Calculated properties

1. hexagonal MoTe2, substitutional Fe impurity at the Mo site: r2SCAN+rVV10 distance from the Fe atom to its nearest neighbour, Te (charge +1) 2.59 Å, displacement of the Fe atom from the lattice site (charge +1) 0.14 Å, distance from the Fe atom to its nearest neighbour, Te (charge 0) 2.60 Å, displacement of the Fe atom from the lattice site (charge 0) 0.14 Å